Formula, Case, Method, Remark, Result
SF6 on the (111) face of fluorinated bixbyite In2O3 with 3.4 bridging F/nm², "molecular adsorption, coverage 0.56 nm⁻²", r²SCAN+rVV10, -, "q_ads (Bader, net) -0.03 e; ΔE_vac on adsorption -0.28 eV"
"reconstructed, initially bare β-Si3N4(0001) surface with 9.3 HF/nm² adsorbed", 1.50 nm² supercell, r²SCAN+rVV10, "a rebuilt layer, which a real surface needn't reach", "average Bader charge, before surface modification, on surface Si atoms that receive 1 added F 3.11 e; final-state mean Bader charge of surface silicon bonded to 1 added F 3.27 e; initial mean bond distance to back-bonded N neighbours, intact bonds, for surface Si that takes up 1 added F 1.730 angstrom; final mean length of surviving Si–N back bonds at surface Si coordinated by 1 added F 1.710 angstrom"
ferroelectric Pca2_1 ZrO2(001) film sandwiched between Mo(110) electrodes under short-circuit conditions, "8 cation planes thick, bcc Mo strained to fit the film, abrupt single-domain model, polarization counted from cubic fluorite, with 1/2 O removed and 1/2 F added for each outermost cation at its top interface, polarized away from the top interface, planes counted from the interface that the polarization points away from", r²SCAN+rVV10, not checked against measurements, cation–anion polar displacement along the film normal in cation plane 2 0.27 angstrom; cation–anion polar displacement along the film normal in cation plane 3 0.28 angstrom; cation–anion polar displacement along the film normal in cation plane 4 0.29 angstrom; cation–anion polar displacement along the film normal in cation plane 5 0.29 angstrom; cation–anion polar displacement along the film normal in cation plane 6 0.29 angstrom; cation–anion polar displacement along the film normal in cation plane 7 0.29 angstrom
zircon (ZrSiO4), "hydrogen interstitial, charge -1, C2h symmetry, local vibrational mode: the highest of 2", r2SCAN, -, kinetic energy distribution (KED) fraction for the H atom in the defect 0.97; inclination to the c axis of the motion of the hydrogen atom in the defect 60 °